Task: estimate the HSE06 hybrid DFT result for Au on a lattice site in elemental silicon-I (remark: unreliable, as a larger cell changes the relaxation energy greatly).
Answer: relaxation energy (hole capture at charge -1) 0.14 eV